Calculated properties

When an O atom (bonded to 2 In and 1 Ga at 1.83 to 2.10 Å) in amorphous In-Ga-Zn oxide (In:Ga:Zn = 2:1:1) (defect-free, quenched sample 7) is calculated with r2SCAN with semicore states (remark: such values missed their lab check; a learned potential made the glass), the quadrupole coupling C_Q of ¹⁷O is 4.65 MHz.
When an O atom (bonded to 4 Ga at 1.94 to 2.04 Å) in amorphous Ga2O3 (a-Ga2O3) (defect-free, quenched sample 4) is calculated with r2SCAN with semicore states (remark: such values missed their lab check; a learned potential made the glass), the quadrupole coupling C_Q of ¹⁷O is 2.43 MHz.